Calculated properties

| Compound | Space group | System | Theory | Unpaired-electron count n_unp at a net charge of +2 | Unpaired-electron count n_unp at a net charge of +1 | Unpaired-electron count n_unp at a net charge of 0 |
|---|---|---|---|---|---|---|
| monoclinic Al7BN8 | No. 8 | As_N center, ordered alloy, 2a site coordinated by 1 B and 3 Al at an average distance of 1.83 Å | r2SCAN | 0.0 | 1 | 0.0 |